DFT results

GeO7ScSiY (P1) / r2SCAN meta-GGA / electron effective mass 0.53 electron masses
ordered ZnSn0.5Si0.5N2 (Pc) / PBE+D3 / electron effective mass 0.21 electron masses